## Si-N bond breaking in silicon nitride (modeled by the cluster Si(NHSiH3)F2-NHSiH3) by an aqueous etchant of HF plus HCl, 3 further explicit waters, etchant at 1 mol/L, its parts already together, associative path
PBE0-D3(BJ)/SMD//B3LYP-D4 results
remark: this method missed its lab check
free-energy change at 25 °C on going from the isolated reactants to the third transition state (formation of the Si-O bond): -0.9 kJ mol⁻¹
G_rel of the 4th intermediate (adduct, 25 °C, separated reactants as reference): -65.5 kJ mol⁻¹
G_rel of the 4th TS (H transfer, 25 °C, zero at separated reactants): -55.1 kJ mol⁻¹
G_rel of the 5th intermediate (adduct, T = 25 °C, referenced to separated reactants): -53.9 kJ mol⁻¹
Gibbs free energy of the fifth transition state (Si–N bond cleavage) relative to the separated reactants at 25 °C: -11.5 kJ mol⁻¹
ΔG(separated reactants → product complex) at 25 °C: -67.2 kJ mol⁻¹

## aqueous oxidation of the Si-B bond of SiH2(OH)-BH3⁻ (a cluster model of boron-doped silicon) by H2SO5, 3 further explicit waters, etchant at 1 mol/L, its parts already together, multistep oxidation
PBE0-D3(BJ)/SMD//B3LYP-D4 results
remark: this method missed its lab check; in ωB97M-V/SMD it lies below a neighboring minimum, so is no barrier from that side
free energy of the H-transfer transition state TS3 relative to the isolated reactants at 25 °C: -4.1 kJ mol⁻¹

## H3PO4-mediated hydrolytic B-O cleavage of B(OH)F-OSi(OH)3 (a cluster representing borosilicate glass) in water, 3 further explicit waters, etchant at 1 mol/L, associative path
ωB97M-V/C-PCM//B3LYP-D4 results
remark: this method missed its lab check
free energy of the H-transfer transition state TS3 relative to the isolated reactants at 25 °C: 45.8 kJ mol⁻¹
G(INT3, adduct) − G(separated reactants) at 25 °C: 24.9 kJ mol⁻¹

## Al–As bond cleavage in AlCl2(H2O)-AsH2 (a cluster model of AlAs) by HCl in aqueous solution, 3 further explicit waters, etchant at 1 mol/L, its parts already together, a path on which the metal first binds the new group
LC-ωPBE-D3(BJ)/SMD//B3LYP-D4 results
remark: this method missed its lab check; the vibrations don't confirm a saddle; includes the metal's uptake of water; the metal may hold too few waters
Gibbs energy ΔG of the Al–As bond-breaking transition state TS3 at 25 °C referenced to infinitely separated reactants: -55.2 kJ mol⁻¹

## the aqueous cleavage of the Si-N bond of Si(NHSiH3)2(OH)-NHSiH3 (a cluster model of silicon nitride) by HO2⁻ (keeping its O-O bond), 3 further explicit waters, etchant at 1 mol/L, associative path
PBE0-D3(BJ)/SMD//B3LYP-D4 results
remark: this method missed its lab check; in ωB97M-V/SMD it lies below a neighboring minimum, so is no barrier from that side
Gibbs energy ΔG of the Si–N bond-breaking transition state TS3 at 25 °C referenced to infinitely separated reactants: 34.3 kJ mol⁻¹

## acid hydrolysis of the Si–O bond in the SiO2 cluster model SiF3-OSiH3 by aqueous H3O⁺, 2 further explicit waters, etchant at 1 mol/L, associative path
ωB97M-V/SMD//B3LYP-D4 results
remark: this method missed its lab check; in ωB97M-V/SMD it lies below a neighboring minimum, so is no barrier from that side; probably too high, as the hydronium must stay beside the bond
Gibbs energy ΔG of the Si–O bond-breaking transition state TS3 at 25 °C referenced to infinitely separated reactants: 62.1 kJ mol⁻¹

## silicon nitride wet-etch step in which H2O cleaves the Si-N bond of the model cluster Si(NH2)2(OH)-NHSiH3 in aqueous solution, 2 further explicit waters, in pure water, associative path
DLPNO-CCSD(T)/CBS//B3LYP-D4 plus ωB97M-V/SMD solvation results
remark: this method missed its lab check; in ωB97M-V/SMD it lies below a neighboring minimum, so is no barrier from that side
free energy of the H-transfer transition state TS3 relative to the isolated reactants at 25 °C: 42.8 kJ mol⁻¹

## water-induced splitting of the B(OH)2-OSi(OH)3 cluster (borosilicate glass model) at its B-O linkage in aqueous medium, 2 further explicit waters, in pure water, associative path
ωB97M-V/C-PCM//B3LYP-D4 results
remark: this method missed its lab check; in ωB97M-V/SMD it lies below a neighboring minimum, so is no barrier from that side
free energy of the H-transfer transition state TS3 relative to the isolated reactants at 25 °C: 71.0 kJ mol⁻¹
Gibbs energy ΔG of the fourth TS (boron–oxygen bond cleavage and hydrogen transfer) relative to the separate reactants at 25 °C: 72.8 kJ mol⁻¹

## the aqueous cleavage of the Ga-N bond of GaF2(H2O)-NHGa(OH)2(H2O) (a cluster model of GaN) by HF2⁻, 3 further explicit waters, etchant at 1 mol/L, a path on which the metal first binds the new group
PBE0-D3(BJ)/SMD//B3LYP-D4 results
remark: this method missed its lab check; no saddle was found, so a constrained structure stands in for it; includes the metal's uptake of water; the metal may hold too few waters; forms with a further bridge, which can be much lower, were left out
Gibbs energy ΔG of the Ga–N bond-breaking transition state TS3 at 25 °C referenced to infinitely separated reactants: 30.6 kJ mol⁻¹

## the aqueous cleavage of the Si-N bond of SiF2-NH in the ring SiF2NH(SiH2NH)3 (a cluster model of silicon nitride) by HF with H3O⁺, 3 further explicit waters, etchant at 1 mol/L, its parts already together, associative path
r2SCAN-D4/SMD//B3LYP-D4 results
remark: this method missed its lab check; no saddle was found, so a constrained structure stands in for it
Gibbs energy ΔG of the Si–N bond-breaking transition state TS3 at 25 °C referenced to infinitely separated reactants: 1.0 kJ mol⁻¹

## Ga–Sb bond cleavage in GaCl2(H2O)-SbH2 (a cluster model of GaSb) by HBr in aqueous solution, 3 further explicit waters, etchant at 1 mol/L, its parts already together, a path on which the metal first binds the new group
PBE0-D3(BJ)/SMD//B3LYP-D4 results
remark: this method missed its lab check; in ωB97M-V/SMD it lies below a neighboring minimum, so is no barrier from that side; the vibrations don't confirm a saddle; includes the metal's uptake of water; the metal may hold too few waters
Gibbs energy ΔG of the Ga–Sb bond-breaking transition state TS3 at 25 °C referenced to infinitely separated reactants: 52.9 kJ mol⁻¹